DFT results

| Formula | Symmetry | Method | Magnetic moment per atom [μB/atom] |
|---|---|---|---|
| YHS | P-6m2 | r²SCAN+D4 | 0.00 |